DFT results

GFN1-xTB (tight binding) gives rhombohedral Bi2Se3 (space group R-3m) (+3% biaxial strain in the (0001) plane) a min. optical phonon freq. at Γ (imag. as negative) of 22.07 cm-1. PBE gives a sheet of C a min. optical phonon freq. at Γ (imag. as negative) of 875.4 cm-1.